Simulation summary

compound	symmetry	theory	mixing energy relative to NiCo2Pd and NiCo2Pt in the P3m1 structure [meV/atom]
Ni2Co4PdPt	Pm	EAM (force field)	14.4